Simulation summary

ordered Sn0.5Ge0.5O2 (space group P21/c), -1.5% biaxial strain in the (100) plane by GGA-PBE => longest Ge bond length in the first coordination shell 1.956 angstrom, out-of-plane strain ε_⊥ for the (100) orientation 1.076 %
magnesite (MgCO3) by GLLB-SC => reciprocal of the direction-averaged inverse hole effective mass 3.559 m_0